DFT results

| formula | symmetry | case | theory | remark | result | experimental value |
|---|---|---|---|---|---|---|
| tetragonal ScTaAl₂ | I4/mmm, tetragonal | - | r2SCAN | - | net magnetic moment 0.00 μB per atom | - |
| rhombohedral SrCN₂ (strontium carbodiimide) | R3̄c, rhombohedral | spin-unpolarized | r2SCAN | - | formation energy -0.90 eV per atom | SrCN2 (phase not stated): formation enthalpy = -0.786 eV/atom (298 K) |
| trigonal Sr₂Mg₁₂Mn₄Rh₉Pd₈ | P3̄m1, trigonal | - | r²SCAN+rVV10 | - | net magnetic moment 0.00 μB per atom | - |
| 3R-MoSe2 | R3m | neutral Mo vacancy | r²SCAN+rVV10 | - | change of the net moment by a vacancy 0.00 μB | - |
| triclinic Li₃AgMgBeAl₄Se₂S₈ | P1, triclinic | - | r²SCANh | - | volume 20.4 Å³ per atom | - |
| Sr3MgCdAs2Se2 | P2/m | - | r²SCAN+rVV10 | - | bulk modulus 51 GPa | - |
| Li2V7S8 | P-3m1 | - | HSE06 | - | calculated least direct gap 2.81 eV | - |
| trigonal Pd₃Au₇ | P3, trigonal | - | r2SCAN | - | density 16.84 g/cm³; energy above competing phases 27 meV/atom; cohesive energy 3.70 eV/atom; states at Fermi level 0.26 per eV per atom | - |
| rhombohedral K₃TlNbO₃F₃ | R3c, rhombohedral | - | DD-r²SCANH with spin-orbit coupling | - | excess of the least direct gap over the band gap by DD-r2SCANH 0.00 eV | - |
| Mg2Zn5O7 | P21 | - | HSE06 | - | net magnetic moment 0.00 μB per atom | - |
| rhombohedral SrCa₃Ni₁₃ | R3m, rhombohedral | - | r2SCAN | - | density 6.43 g/cm³; energy above competing phases 59 meV/atom; states at Fermi level 0.72 per eV per atom | - |
| tetragonal Th₁₃O₁₄Te₁₂ | P4/nmm, tetragonal | - | r²SCAN+rVV10 | - | net magnetic moment 0.00 μB per atom | - |
| orthorhombic Ba₆Hf₅TiO₁₈ | Amm2, orthorhombic | - | HSE06 | - | calculated band gap with spin-orbit coupling 4.52 eV | - |
| trigonal Ba₃TiO₅ | P3₁21, trigonal | - | HSE06 | - | volume 17.5 Å³ per atom | - |
| cubic Rh₂ZnGe | Fm3̄m, cubic | - | r2SCAN | - | volume 13.5 Å³ per atom | - |
| trigonal LaGaTeO₆ | P3̄1c, trigonal | - | HSE06 | - | calculated band gap 5.28 eV | - |
| tetragonal KLiSn₂ | I4₁/acd, tetragonal | - | LDA | - | calculated band gap 0.64 eV | - |
| hexagonal Rb₃GdSc₂O₆ | P6₃22, hexagonal | - | r2SCAN | - | shear modulus 55 GPa; Young's modulus 139 GPa | - |
| orthorhombic SbB₃O₆ | P2₁2₁2₁, orthorhombic | - | r²SCAN+rVV10 | - | formation energy -2.25 eV per atom | - |
| FeBi2 | I4/mcm | - | r2SCAN | - | bulk modulus 67 GPa | - |
| triclinic TlIn₃O₄(OH)₄ (101̄) surface | P1̄, triclinic | - | HSE06, as a correction to r²SCAN+rVV10 | from the mean of two faces 0.3 eV apart; about 0.5 eV less on a face of like energy; the crystal distorts in a learned potential | ionisation energy by HSE06 at the most stable face 7.83 eV; electron affinity by HSE06 5.05 eV | - |
| cubic LiBi₃O₅ | I23, cubic | - | PBEsol | - | shear modulus 15 GPa; Young's modulus 42 GPa | - |
| andalusite (Al₂SiO₅) | - | - | HSE06 | - | formation energy -3.07 eV per atom | formation enthalpy = -2576.8 kJ/mol, or -3.3383 eV/atom (andalusite, 298.15 K) |
| SrAu2F8 | I-4 | - | r²SCAN+rVV10 | - | bulk modulus 36 GPa | - |